DFT results

We ran PBEsol on a (221) slab of tetragonal Hf₂TaSi₂ [P4/mbm] and found that its surface energy γ is 2.56 J/m2. When tetragonal Mg₅Tl₂In₁₂Si₅As₄P₂₀ [I4̄2m] is calculated with DD-RSH-CAM with spin-orbit coupling, the theoretical electronic band gap is 1.23 eV. We ran r2SCAN on a (021) slab of orthorhombic CuZn₂₃O₂₄ [Cmmm] and found that its surface energy γ is 0.99 J/m2. We ran r2SCAN+rVV10 on Cs2Co6Ni9In13Sb4 [R-3m] and found that its elastic shear modulus is 34 GPa and its Young's modulus is 84 GPa. We ran r2SCAN on a (215) slab of tetragonal Ti₂Mo₂Ru [I4/mmm] and found that its electron work function is 3.83 eV. We ran r2SCAN on monoclinic NaTi₂Ta₂N₅ [C2/m] and found that its volume is 10.1 Å3/atom. We ran r2SCAN on the (11-22) surface of NiCuBi2 [P-3m1] (no spin) and found that its surface energy γ is 0.74 J/m2. When rhombohedral Tl₈TiO₆ [R3̄] is calculated with r2SCAN+rVV10, the magnetic moment is 0.00 μB/atom. We ran r2SCAN+rVV10 on monoclinic Be₃TeSe₂ [Cc] and found that its theoretical electronic band gap is 2.61 eV. When a (100) slab of orthorhombic YZn [Cmcm] is calculated with r2SCAN, the electron work function is 3.15 eV. When rhombohedral ZnGe₈N₁₀ [R3̄] is calculated with HSE06, the theoretical minimum direct energy gap is 3.05 eV. We ran r2SCAN+rVV10 on LiAsO3 [Pnna] and found that its density is 4.86 g/cc, its energy above the lowest-energy combination of other phases is 37 meV per atom and its cohesive energy is 4.38 eV atom⁻¹. Experiment gives LiAsO3 (C2/c) a density of 3.66 g/cm³ (single crystal, pycnometry).